Computed values

Task: estimate the r2SCAN result for the Zr_{Si}–Cu_{i} pair in low quartz (SiO2) (charge +1).
Answer: q_Bader(O) averaged over 2 atoms 1.5 Å from the defect center -1.45 e, q_Bader(O) averaged over 2 atoms 2.9 Å from the defect center -1.44 e, q_Bader(Si) averaged over 2 atoms 2.9 Å from the defect center 3.25 e, q_Bader(O) averaged over 2 atoms 3.3 Å from the defect center -1.61 e, q_Bader(O) averaged over 2 atoms 3.7 Å from the defect center -1.63 e and q_Bader(Si) averaged over 2 atoms 3.8 Å from the defect center 3.25 e

Q: What does r2SCAN on r2SCAN+rVV10 geometries give for a surface O atom (bonded to Hf, and to W of the adsorbate; 1.1 Å below the adsorbate-free surface's top heavy atom) beside intact adsorbed WCl6 on amorphous HfO2 with 6.7 OH per nm² (coverage 0.84 per nm²) (remark: one small patch, and a learned potential made the glass; at best metastable, as a reacted form is lower; a bond of the surface opens)?
A: The ground-state Bader charge of O is -1.01 e and the Bader charge of O with the core hole (hole charge included) is -0.68 e.

Task: estimate the r2SCAN result for the N_{O}–Ti_{Hf} pair in ordered Hf0.5Zr0.5O2 (Pc, #7) (polar orthorhombic phase, Hf and Zr in alternate (001) planes, charge +1, on the O site with 2 Hf at 2.04 to 2.14 Å and 1 Zr at 2.17 Å).
Answer: net atomic charge from Bader analysis for one O atom 3.0 Å from the center of the defect -1.29 e, net atomic charge from Bader analysis for one Hf atom 3.0 Å from the center of the defect 2.62 e, net atomic charge from Bader analysis for one O atom 3.1 Å from the center of the defect -1.29 e, net atomic charge from Bader analysis for one O atom 3.4 Å from the center of the defect -1.34 e, net atomic charge from Bader analysis for one Zr atom 3.4 Å from the center of the defect 2.67 e and q_Bader(O) averaged over 2 atoms 3.5 Å from the defect center -1.33 e

Task: estimate the r2SCAN on r2SCAN+rVV10 geometries result for a surface O atom (bonded to 2 Ga, and to Si of the adsorbate; level with the adsorbate-free surface's top heavy atom; one of 2 alike) beside reacted SiH2Cl2 (split into SiH2 (on O) and 2 × Cl (on Ga)) on β-Ga2O3 (010) surface without adsorbates (coverage 0.73 per nm²) (remark: the surface is metastable, as it has a lower form; other products may be lower).
Answer: ground-state Bader charge of O -1.47 e, Bader charge of O with the core hole (hole charge included) -0.88 e and initial-state O 1s CLS range over like atoms (max − min) 0.30 eV